DFT results

Q: What does r2SCAN+rVV10 give for NH2 adsorbed on fluorinated MgO(111), with 13.1 bridging F per nm² (coverage 1.09 per nm², intact)?
A: The surface distortion energy is 0.01 eV, the molecular deformation energy on adsorption is 0.00 eV, the interaction energy of the deformed adsorbate and surface is -0.14 eV, the non-local dispersion part of the adsorption energy is -0.07 eV, the change in zero-point energy upon adsorption is 0.04 eV and the highest adsorbate harmonic frequency is 3455 cm⁻¹.

Q: What does r2SCAN+rVV10 give for HNMe2 adsorbed on GaN(10-10), with one F on each top Ga and one H on each top N (adsorbed as the whole molecule, 1.01 per square nanometre)?
A: The surface distortion energy is 0.30 eV, the molecular deformation energy on adsorption is 0.02 eV, the interaction energy of the deformed adsorbate and surface is -1.28 eV and the non-local dispersion part of the adsorption energy is -0.27 eV.

Q: What does r2SCAN+rVV10 give for ZrCl4 adsorption on SH- and H-covered Ge(100)-2×1, one SH and one H per dimer, all SH on the same side of the row (adsorbed as the whole molecule, 0.78 per square nanometre)?
A: The surface distortion energy is 0.20 eV, the molecular deformation energy on adsorption is 0.44 eV, the interaction energy of the deformed adsorbate and surface is -1.59 eV, the non-local dispersion part of the adsorption energy is -0.43 eV, the change in zero-point energy upon adsorption is 0.02 eV and the highest adsorbate harmonic frequency is 384 cm⁻¹.

Task: estimate the r2SCAN+rVV10 result for Si2Cl6 adsorbate on the clean (111) surface of palladium (adsorbed as the whole molecule, 0.95 per square nanometre) (remark: at best metastable, as a reacted form is lower in r2SCAN+rVV10).
Answer: surface distortion energy 0.01 eV, molecular deformation energy on adsorption 0.12 eV, interaction energy of the deformed adsorbate and surface -1.30 eV and non-local dispersion part of the adsorption energy -0.78 eV

Q: What does r2SCAN+rVV10 give for HN(CH3)2 on the bare (110) surface of RuO2 (adsorbed as the whole molecule, 0.85 per square nanometre) (remark: the slab's magnetism is unchecked; the slab's magnetism is probably much exaggerated)?
A: The surface distortion energy is 0.11 eV, the molecular deformation energy on adsorption is 0.05 eV, the interaction energy of the deformed adsorbate and surface is -2.53 eV and the non-local dispersion part of the adsorption energy is -0.40 eV.

Task: estimate the r2SCAN+rVV10 result for ZrCp(NMe2)3 adsorbed on a free monolayer of MoS2, with one top S in 16 missing (adsorbed as the whole molecule, 0.72 per square nanometre) (remark: the gap nearly closes, so it's sensitive to the cell and method).
Answer: surface distortion energy 0.00 eV, molecular deformation energy on adsorption 0.05 eV, interaction energy of the deformed adsorbate and surface -0.91 eV and non-local dispersion part of the adsorption energy -0.69 eV

Q: What does r2SCAN+rVV10 give for NF3 on β-Ga2O3(010) with a fluorinated surface of 2.9 terminal and 8.7 bridging F per nm² (adsorbed as the whole molecule, 0.73 per square nanometre) (remark: the surface is metastable, as it has a lower form)?
A: The surface distortion energy is 0.11 eV, the molecular deformation energy on adsorption is 0.05 eV, the interaction energy of the deformed adsorbate and surface is -0.71 eV, the non-local dispersion part of the adsorption energy is -0.19 eV, the change in zero-point energy upon adsorption is 0.06 eV and the highest adsorbate harmonic frequency is 1099 cm⁻¹.

Q: What does r2SCAN+rVV10 give for SiMe3(NMe2) adsorbed on bare rutile GeO2(110) (adsorbed as the whole molecule, 0.93 per square nanometre) (remark: at best metastable, as a reacted form is lower in r2SCAN+rVV10)?
A: The surface distortion energy is 1.36 eV, the molecular deformation energy on adsorption is 0.63 eV, the interaction energy of the deformed adsorbate and surface is -3.29 eV and the non-local dispersion part of the adsorption energy is -0.68 eV.

Q: What does r2SCAN+rVV10 give for W(CO)6 on anatase TiO2(101) fluorinated to 5.2 nm⁻² terminal F plus 5.2 nm⁻² bridging F (adsorbed as the whole molecule, 0.86 per square nanometre) (remark: the gap nearly closes, so it's sensitive to the cell and method)?
A: The surface distortion energy is 0.02 eV, the molecular deformation energy on adsorption is 0.01 eV, the interaction energy of the deformed adsorbate and surface is -0.54 eV and the non-local dispersion part of the adsorption energy is -0.38 eV.

Q: What does r2SCAN+rVV10 give for Ta(NtBu)(NEt2)3 adsorbed on hydroxylated rutile SnO2(110), with 4.7 terminal OH and 4.7 bridging OH per nm² (adsorbed as the whole molecule, 0.58 per square nanometre) (remark: the gap nearly closes, so it's sensitive to the cell and method; at best metastable, as a reacted form is lower in r2SCAN+rVV10)?
A: The surface distortion energy is 0.14 eV, the molecular deformation energy on adsorption is 0.19 eV, the interaction energy of the deformed adsorbate and surface is -1.48 eV and the non-local dispersion part of the adsorption energy is -0.91 eV.